{"formula": "tetragonal Ag1 Al3 Y4", "sg": "P4/mmm", "xc": "r2SCAN", "mean Bader effective charge QB of Y [e]": 1.41, "mean Bader effective charge QB of Ag [e]": -1.45, "mean Bader effective charge QB of Al [e]": -1.40}
{"formula": "tetragonal Al3 Ca2 Ga4 Mg1", "sg": "P-4m2", "xc": "r2SCAN", "450 nm reflectance [%]": 60, "550 nm reflectance [%]": 63, "633 nm reflectance [%]": 55, "650 nm reflectance [%]": 53}
{"formula": "orthorhombic C1 Sb1 Ta3", "sg": "Cmcm", "xc": "r2SCAN", "interband ε2 at 0.5 eV": 66, "interband ε2 at 0.75 eV": 53, "interband ε2 at 1 eV": 41, "interband ε2 at 1.25 eV": 35, "interband ε2 at 1.5 eV": 25, "interband ε2 at 2 eV": 19}
{"formula": "monoclinic Ir1 O6 Sr3 Zn1", "sg": "C2/c", "xc": "r2SCAN", "elastic stiffness constant C44 [GPa]": 51.5, "elastic stiffness constant C55 [GPa]": 68.0, "elastic stiffness constant C66 [GPa]": 30.0, "elastic stiffness constant C15 [GPa]": 15.5, "elastic stiffness constant C25 [GPa]": -11.6, "elastic stiffness constant C35 [GPa]": 2.0}
{"formula": "In4GaSn5", "sg": "Cmmm", "xc": "r2SCAN", "remark": "metallic, and in good metals electrons carry most of the heat", "ratio of bulk to shear moduli (K/G)": 11.8, "longitudinal sound velocity [km/s]": 2.70, "sound velocity vT (shear mode) [km/s]": 0.74, "mean acoustic wave velocity [km/s]": 0.85, "θ_Debye [K]": 85, "minimal lattice thermal conductivity (k_min) [W/(m K)]": 0.27}
{"formula": "trigonal Cs1 I6 Np1 V1", "sg": "P312", "xc": "r2SCAN+U", "mean atomic volume [Å3/atom]": 50.6}
{"formula": "Rb2FeSnBr6", "sg": "Immm", "xc": "r2SCAN+U+rVV10", "mean atomic volume [Å3/atom]": 33.2}
{"formula": "orthorhombic Al2 Mn1 Sc8", "sg": "Immm", "xc": "r2SCAN", "Vzz(Mn) [×10²¹ V/m²]": -5.54, "η of the EFG at Mn": 0.98, "absolute value of eQV_zz/h at the manganese nucleus [MHz]": 44.2, "highest nuclear quadrupole resonance frequency of manganese [MHz]": 11.7, "Vzz(Al) [×10²¹ V/m²]": -0.86, "η of the EFG at Al": 0.88}
{"formula": "cubic Mg1 Pd1 Sn1", "sg": "F-43m", "xc": "r2SCAN", "intraband plasma frequency [eV]": 7.60, "r.m.s. Fermi speed [×10⁵ m/s]": 10.5, "bulk resistivity × electron mean free path [×10⁻¹⁶ Ω m²]": 9.14}
{"formula": "Y6Fe2Bi", "sg": "Immm", "xc": "r2SCAN", "magnetization M [μ_B/atom]": 0.21}
{"formula": "orthorhombic In2 La3", "sg": "Immm", "xc": "r2SCAN", "elastic stiffness constant C44 [GPa]": 14.3, "elastic stiffness constant C55 [GPa]": 28.4, "elastic stiffness constant C66 [GPa]": 34.4}
{"formula": "trigonal Pt1 Ru2 Sc3", "sg": "P-3m1", "xc": "r2SCAN", "calculated Eg (with SOC) [eV]": 0.00}
{"formula": "rhombohedral Cs4 F8 K3 Rb1", "sg": "R-3m", "xc": "r2SCAN shifted to the HSE06 gap", "zero-frequency electronic refractive index": 1.48, "high-frequency dielectric constant": 2.19, "index of refraction n for 589 nm light": 1.49, "birefringence in the long-wavelength limit": 0.005, "birefringence Δn at 589 nm": 0.005, "Abbe value": 82}
{"formula": "tetragonal Au3 La2 Mg1 Zn4", "sg": "P-4m2", "xc": "r2SCAN", "La 5d PDOS per atom integrated over occupied states": 2.5, "occupied La 5d band center relative to the Fermi level [eV]": -2.28, "La 4f PDOS per atom integrated over occupied states": 0.2, "occupied La 4f band center relative to the Fermi level [eV]": -1.78, "Au 5d PDOS per atom integrated over occupied states": 9.7, "occupied Au 5d band center relative to the Fermi level [eV]": -5.00}
{"formula": "monoclinic Ir1 S1 Te2 Y4", "sg": "P2/m", "xc": "r2SCAN+rVV10", "Te 5p PDOS per atom integrated over occupied states": 4.6, "occupied Te 5p band center relative to the Fermi level [eV]": -3.72, "S 3p PDOS per atom integrated over occupied states": 4.7, "occupied S 3p band center relative to the Fermi level [eV]": -5.03}
{"formula": "monoclinic Au6 Mg2 Sn1", "sg": "C2/m", "xc": "r2SCAN", "mean Bader effective charge QB of Mg [e]": 1.65, "mean Bader effective charge QB of Au [e]": -0.63, "mean Bader effective charge QB of Sn [e]": 0.45}
{"formula": "monoclinic Ba1 Br6 Hf1", "sg": "C2/m", "xc": "r2SCAN + SOC", "SOC-corrected r2SCAN band gap [eV]": 3.18}
{"formula": "hexagonal At1 Cs3 O1", "sg": "P6_3/mmc", "xc": "r2SCAN+rVV10", "ratio of bulk to shear moduli (K/G)": 1.67, "longitudinal sound velocity [km/s]": 2.03, "sound velocity vT (shear mode) [km/s]": 1.17, "mean acoustic wave velocity [km/s]": 1.30, "θ_Debye [K]": 113, "minimal lattice thermal conductivity (k_min) [W/(m K)]": 0.21}
{"formula": "Ti3TaC", "sg": "C2/m", "xc": "r2SCAN", "Bader volume averaged over Ti sites [Å^3]": 11.6, "Bader volume averaged over Ta sites [Å^3]": 27.1, "Bader volume averaged over C sites [Å^3]": 13.9}
{"formula": "orthorhombic In5 Zn1", "sg": "Cmmm", "xc": "r2SCAN", "ρ [g/cm3]": 7.18}
{"formula": "monoclinic O7 Si2 Sn1 Zr1", "sg": "C2", "xc": "r2SCAN", "effective mass of electrons at an angle of 23° to the crystallographic c axis [mₑ]": 0.78, "effective electron mass in the b direction [mₑ]": 1.6, "me* at 4° from [101] [mₑ]": 4.7}
{"formula": "Cs2CeNp2Se6", "sg": "C2/m", "xc": "r2SCAN+rVV10", "electron effective mass for density of states calculations [mₑ]": 2.6, "Nc at 300 K [per cm³]": 1.1e+20, "energy offset of the next same-spin conduction band [eV]": 0.02, "opposite-spin CB edge relative to the overall CB minimum [eV]": 0.79, "mh [mₑ]": 18, "valence band DOS mass [mₑ]": 14}
{"formula": "monoclinic In3 Sc2 Zn3", "sg": "Pm", "xc": "r2SCAN", "minimum Zn–Zn interatomic distance [Å]": 2.82, "shortest Sc–Zn distance [Å]": 2.86, "shortest Zn–In distance [Å]": 2.93}
{"formula": "La2Zn3In", "sg": "Fmmm", "xc": "r2SCAN", "saturation magnetisation μ_0M_s [T]": 0.045, "Fermi-level spin polarization [%]": 15}